First-principles data

Formula; Symmetry; Method; Result
MoTaCsO6; Imma; r2SCAN; theoretical E_gap 2.56 eV
formic acid (CH2O2); Pna21; r²SCAN+rVV10; "Pugh's ratio B/G 1.74; v_l 3.77 km s⁻¹; transverse sound velocity 2.15 km s⁻¹; average sound velocity 2.39 km s⁻¹; T_D 341 K; κ_L,min 1.0 W/mK"
HfVCu2Ge4; P4mm; r2SCAN; net spin moment 0.01 μB/atom
Sr6N3H2Cl; P-3m1; r²SCAN shifted to the HSE06 gap; "direct absorption onset at α = 1 μm⁻¹ 2.89 eV; theoretical optical absorption onset relative to E_g 0.08 eV; direct absorption onset at α = 10 μm⁻¹ 3.26 eV; direct optical absorption coefficient α at λ = 589 nm 0.00 per μm; photovoltaic efficiency limit of a 0.5 μm film from direct optical transitions 5.8 %"